Computed values

N2 adsorbed on Si(110), with one H on each top Si atom, coverage 0.80 per nm², intact by r2SCAN+rVV10 → q_ads (Bader, net) -0.01 e, adsorption-induced change in vacuum level, ΔE_vac -0.01 eV
the aqueous cleavage of the Si-O bond of Si(OH)2-O in the ring Si(OH)2O(Si(OH)2O)3 (a cluster model of SiO2) by F⁻, 3 further explicit waters, etchant at 1 mol/L, associative path by PBE0-D3(BJ)/SMD//B3LYP-D4 (remark: this method missed its lab check) → overall free-energy barrier ΔG‡ (25 °C, largest climb from the reactants or any earlier minimum) 58.3 kJ mol⁻¹, log10 of the per-bond transition state theory rate in s⁻¹ at 25 °C in 1 M etchant 2.6
gaseous Si(SiMe3)F2⁻, singlet, anion of: difluoro(trimethylsilyl)silicon by ωB97X-D3(BJ) → ZPE correction 3.150 eV
zinc-blende GaSb (F-43m), Si on Sb's site, charge -1, no free-carrier scattering, 1e20 defects/cm³ by r2SCAN + T-matrix and Boltzmann transport (remark: this method missed its lab check on dopants that give free carriers) → avg. phonon-defect scattering rate (ΔM only, f = 0.5 THz) 0.032 ns⁻¹, avg. phonon-defect scattering rate (ΔM only, f = 1 THz) 0.56 ns⁻¹, avg. phonon-defect scattering rate (ΔM only, f = 1.5 THz) 5.3 ns⁻¹, avg. phonon-defect scattering rate (ΔM only, f = 2 THz) 25 ns⁻¹, avg. phonon-defect scattering rate (ΔM only, f = 3 THz) 14 ns⁻¹
melt-quenched amorphous InGaZnO4 (quench rate 270 K/ps), O atom (neighbours Ga at 1.93 Å (which has 5 O), Zn at 2.04 Å (4 O), In at 2.19 Å (6 O), In at 2.22 Å (6 O)), melt-quench model no. 4, without defects by r2SCAN ΔSCF (remark: not checked against measurements; a learned potential made the glass) → O 1s BE shift vs. mean O BE of the defect-free film 0.38 eV
two-atom system of uncharged C and Rh in free space, state: lowest found, energy reference: free atoms by scalar-relativistic PBE0 (remark: not checked against measurements) → E_int at R = 0.15 Å 8894.8 eV, E_int at R = 0.2 Å 5249.2 eV, E_int at R = 0.25 Å 3319.8 eV, E_int at R = 0.3 Å 2174.7 eV, E_int at R = 0.35 Å 1475.0 eV, E_int at R = 0.4 Å 1035.8 eV
AlSb (F-43m), interstitial Ni, neutral by HSE06 → radial distance R of the 3 nearest Al atoms from Ni 2.51 Å, spring constant along the Ni–Al axis for each of the 3 nearest Al atoms 1.3 eV/Å², radial distance R of the 3 nearest Sb atoms from Ni 2.60 Å, spring constant along the Ni–Sb axis for each of the 3 nearest Sb atoms 2.6 eV/Å²
amorphous In-Ga oxide (In:Ga = 3:1), O atom (bonded to 2 In and 1 Ga at 1.83 to 2.18 Å), defect-free, quenched sample 3 by HSE06 on r2SCAN geometries (remark: such values missed their lab check; a learned potential made the glass) → oxygen-17 quadrupolar coupling C_Q 6.48 MHz